DFT results

According to DFT (r2SCAN), Hg2AsO3 (space group P-31m) has a computed Kane energy parameter of the lowest vertical band-to-band transition of 0.01 eV.
At the Boltzmann equation in PET-MAD, on a structure that the potential relaxed and DFT didn't level, AgCdZnInS4 (space group I-4) (temperature: 300) shows a relative weight of the Wigner coherence term in κ_lat at 300 K (BTE with an ML interatomic potential) of 5.74 %, a four-phonon scattering fraction for heat-carrying phonons at 300 K (BTE, MLIP) of 24.1 %, a thermal-conductivity-weighted median phonon mean free path at 300 K from the BTE with a machine-learning interatomic potential of 37.2 nm, a BTE-calculated a-axis lattice thermal conductivity κ_L at T = 300 K using a machine learning potential (MLP) of 1.80 W/m·K, a κ_lat along the b axis at 300 K from the phonon Boltzmann equation with a machine-learned potential of 1.80 W/m·K and a c-axis lattice thermal conductivity at 300 K from the Boltzmann transport equation with a machine-learned potential of 1.45 W/m·K.